Computed values

| compound | system | method | remark | free surface segregation energy, bulk CuAl₂ substitutional site → CuAl₂ fracture surface (negative when surface-bound) [eV] |
|---|---|---|---|---|
| Co substituting for Cu at the coincidence interface of Al-terminated θ-CuAl2(001) with two sheets of graphene | one solute atom per 1.08 nm², matched at 3:20 surface cells, rotated by 15°, graphene strained by 3.5% and -0.4% | r2SCAN+rVV10 | not checked against measurements; an idealized interface, with no sites tried inside the graphene | -0.12 |